Computed values

[DD-PBE0 on HSE06 geometries] alpha-aluminium oxide (R-3c), Al-site Ca, charge +2, spin 3/2, about C3 symmetry, nucleus: Al with 6 O at 1.80 to 2.04 Å, 2.0 Å from the atom with the most spin, mean of 3 alike (remark: the ground state is unsure; the isotropic part lacks core polarization): ²⁷Al Fermi contact coupling A_iso = -5.55 MHz, ²⁷Al anisotropic hyperfine constant b (A∥ = a + 2b) = -0.20 MHz
[HSE06] wurtzite aluminium nitride (P63mc), Al-site Ca paired with Al-site Hf, charge -1, spin 1/2, about C1 symmetry, nucleus: Al with 4 N at 1.84 to 1.93 Å, 3.07 Å from the atom with the most spin (remark: the isotropic part lacks core polarization): ²⁷Al Fermi contact coupling A_iso = -4.58 MHz, ²⁷Al anisotropic hyperfine constant b (A∥ = a + 2b) = 6.45 MHz